Calculated properties

When monoclinic Na2HPO4 in P2_1/c, no. 14 is calculated with r2SCAN, the electron effective mass along [010] is 0.49 m_0, the effective mass of electrons at an angle of 3° to the crystallographic a axis is 0.51 m_0 and the m_e* at 3° from the ab-plane normal is 0.54 m_0.
When triclinic GaAtBr in P1, no. 1 is calculated with r²SCAN+rVV10, the electron effective mass at 3° from [011] is 0.25 m_0, the m_n* at 3° to the bc-plane normal is 0.38 m_0 and the electron effective mass at 2° from [01−1] is 0.53 m_0.
When orthorhombic Rb3AuI2 in Immm, no. 71 is calculated with r²SCAN+rVV10, the effective electron mass in the a direction is 0.46 m_0, the electron effective mass along [010] is 3.3 m_0 and the electron effective mass along the c axis is 7.5 m_0.
When monoclinic Ba2LaWO6 in P2_1/c, no. 14 is calculated with r²SCAN+U, the m_e* at 5° from the ab-plane normal is 8.0 m_0 and the conduction-band effective mass normal to that direction is 0.68 m_0.
When monoclinic CaBi3O(PO4)3 in P2_1/m, no. 11 is calculated with r2SCAN, the electron effective mass along [010] is 0.76 m_0, the m_e* at 15° from the ab-plane normal is 2.8 m_0 and the effective mass of electrons at an angle of 15° to the crystallographic a axis is 7.7 m_0.
We ran r²SCAN+rVV10 on trigonal AlSiPS in P3m1, no. 156 and found that its electron eff. mass (ab plane) is 0.63 m_0 and its electron effective mass along the c axis is 0.47 m_0.
When Na3Dy2SbTe6 in C2/m is calculated with r²SCAN+rVV10, the m_e* at 9° from the ab-plane normal is 0.78 m_0, the effective mass of electrons at an angle of 9° to the crystallographic a axis is 1.0 m_0 and the electron effective mass along [010] is 1.6 m_0.
We ran r2SCAN on tetragonal CsAgF3 in I4/mcm, no. 140 and found that its electron eff. mass (ab plane) is 4.7 m_0 and its electron effective mass along the c axis is 0.26 m_0.